Calculated properties

compound	symmetry	system	method	remark	result
the reaction cyclo[C(CH2)CHCHCHCH]* → cyclo[C(CH)CHCHCHCH]* + H* on Hf/N-terminated HfN(100)	-	-	rev-vdW-DF2	not checked against measurements	energy of reaction with all species adsorbed separately 0.88 eV
the gas-phase dissociative ionization e⁻ + TeMe(NHtBu) → Te(NHtBu)⁺ + CH3 + 2 e⁻	-	-	r2SCAN-D4//ωB97X-D3(BJ)	not checked against measurements; a ground state's spin is unsure	Eth (thermochemical, 0 K) 9.33 eV
amorphous In-Ga oxide (In:Ga = 1:1)	-	O atom (bonded to 3 In at 2.04 to 2.14 Å), defect-free, quenched sample 5	HSE06 on r2SCAN geometries	such values missed their lab check; a learned potential made the glass	nuclear quadrupole coupling constant C_Q of ¹⁷O 6.77 MHz
Ir(111)-(2×2) with 0.25 ML of O in fcc sites	-	C atom (bonded to 3 H and N; C-N 1.45 Å) of intact adsorbed AlH3(NMe3), coverage 0.98 per nm²	r2SCAN+rVV10	at best metastable, as a reacted form is lower	shortest C-H bond distance 1.09 Å; C-H bond length (max) 1.14 Å; height relative to the topmost heavy atom of the surface before adsorption 1.8 Å
CaAg2	Imma	-	r2SCAN + SOC	not checked against measurements	combined area of the spin-up and spin-down Fermi surfaces 19.9 Å⁻²; Fermi velocity averaged over the Fermi surface 8.55 ×10⁵ m/s; density of states at the Fermi level 0.346 states/(eV atom)
reaction SiH3N(CH3)2* → SiH2N(CH3)2* + H* on Si-terminated IrSi(011) (axes b < a < c) precovered with 7.6 Si per nm²	-	1.57 nm² cell	rev-vdW-DF2	this method missed its lab check on clean surfaces' barriers	energy barrier for the surface reaction from the adsorbed initial state 0.27 eV; transition-state energy relative to the gas-phase reactant -0.71 eV
La2Hf2O7 glass	-	reaction Hf-O + NH3 → Hf-NH2 + H-O of one molecule with one Hf-O bond, at one typical bond	r2SCAN on r2SCAN+rVV10 geometries	the same calculation in r2SCAN+rVV10 missed its lab check on reaction energies; a learned potential made the glass; the search is unsure in glasses with a metal; the attacked bond doesn't fully break	energy change on reaction, starting from the free gas and the gas-free glass (negative when favoured) 2.11 eV
ordered ZnSe0.25S0.75	P-43m	interstitial gold (Au_i), an ordered alloy	HSE06	-	distance between Au and its nearest neighbor S in the +1 charge state 2.27 Å; distance between Au and its nearest neighbor Zn in the -1 charge state 2.42 Å
bixbyite In2O3	Ia-3	Ir on In's site, on the In site with 6 O neighbours at a mean 2.18 Å, net spin 1 μB at charge +1 and 0 μB at charge 0	HSE06	the carrier changes its orbital on the way; the host also self-traps holes; from an extrapolated curve; such barriers missed their lab check, and real ones can be far lower	classical hole trapping barrier from configuration-coordinate potential energy curves, defect charge 0 before capture 0.69 eV
GeS2 glass	-	one Xe atom, at one cell's bottleneck, centred 1.48 Å from the nearest atom of the undisturbed glass, closest contact Xe to S 3.29 Å	PBE0-D3(BJ) on r2SCAN+rVV10 geometries	not checked against measurements; a learned potential made the glass; the barrier is only a lower bound for its path; the top is approximate, as no saddle converged	activation energy of permeability (peak of the lowest-barrier path across the glass, gas-phase reference) 1.14 eV; bottleneck energy of the easiest diffusion path through the glass, relative to the most stable site 1.32 eV
fluorinated rutile SnO2(110), with 9.3 F per nm²	-	reaction Sn* + PMe3(g) → Sn(PMe3)* at a top Sn atom (originally bonded to 5 O and 1 F), 1.29 nm² cell	ωB97M-V//r2SCAN+rVV10	not checked against measurements; a state may be metastable; sensitive to the slab's thickness	reaction energy of the ligand's uptake -0.47 eV
interface-adjacent O vacancy for o-Hf0.5Zr0.5O2(100) on a-SiO2	-	0.7 Å into the orthorhombic Hf0.5Zr0.5O2 from interface 1	HSE06	one site in one model; the defect moves or rebonds away from this site; this method missed its lab check	position of the +2/0 level above the valence-band top of orthorhombic Hf0.5Zr0.5O2 4.90 eV
(0001) surface of LaF3	-	reaction La(tfac)* + F* + Htfac(g) → La(tfac)2* + HF(g) (tfac = trifluoroacetylacetonate) at a top La atom (originally bonded to 9 F), 1.33 nm² cell	r2SCAN+rVV10	not checked against measurements; a state may be metastable	reaction energy of the ligand's uptake 0.03 eV
cubic Y2O3	Ia-3	germanium–vacancy complex (Ge_Y–V_O), charge +1, on the Y site with 6 O at 2.25 to 2.33 Å, atom: Y with 5 O at 2.19 to 2.28 Å, 2.4 Å from the defect	HSE06 ΔSCF on r2SCAN geometries	such values missed their lab check, which had only other elements	yttrium 3d core-electron binding energy minus its value at the same site in the defect-free lattice 0.51 eV; Y 3d core-level shift with respect to the site-averaged pristine bulk value 0.48 eV
thermal ALD of TiN on N/Ti-terminated TiN(100) from Ti(C6H6)2, then NH3	-	doses: 10 Pa for 2 s then 100 Pa for 10 s, with 5 s purges	a mean-field microkinetic model on r2SCAN+rVV10//rev-vdW-DF2 (worse than guessing on published processes)	this model missed its lab check; the model lacks some of a nitride's states, so a lack of growth may be false; growth from the precursor alone may be false; the model has no sink for the precursor's carbon, so any that stays limits growth; no sign that the precursor is stable	T_max of the ALD window (temperature scan from 50 to 400 °C) 400 °C
YAG (Y3Al5O12)	Ia-3d	substitutional scandium on the aluminum site (Sc_Al), on the 16a site with 6 O neighbours at a mean 1.92 Å, with the pure elements as reservoirs	r2SCAN with HSE06 band edges	not checked against measurements	formation energy ΔEf with the Fermi level at the center of the bandgap -1.11 eV; defect charge state q (EF at midgap) 0.00 e